DFT results

Compound; Space group; System; Method; Result
luzonite Ga3AlAs4; P-43m; Pb on Al's site, an ordered alloy; r2SCAN meta-GGA; "number of unpaired spins in charge state +1 0.0; number of unpaired spins in charge state 0 1; m_loc(Pb), q = 0, PAW-sphere projection 0.10 Bohr magnetons"
zircon (ZrSiO4); -; point defect Ga_Si; r2SCAN meta-GGA; "number of unpaired spins in charge state 0 1; number of unpaired spins in charge state -1 0.0"